{"formula": "amorphous InGaZnO4 quenched at 270 K/ps", "case": "In atom (bonded to 5 O; 2.84 Å from the defect) at an O vacancy holding one H (charge +1; as H on metal; the missing O was bonded to 2 In, 1 Ga and 1 Zn; nearest metals Ga at 1.8 Å, Zn at 2.2 Å, In at 2.6 Å, In at 2.8 Å and Ga at 3.3 Å)", "xc": "r2SCAN meta-GGA", "remark": "not checked against measurements; a learned potential made the glass; without the cell's charged background, about 0.2 eV higher per unit of positive charge; with the core hole its sign may differ", "initial-state In 1s core-level binding energy shift relative to the In average in the defect-free film [eV]": 0.26, "ΔE_B(In 1s, initial state) with respect to the same site in the defect-free cell [eV]": 0.56}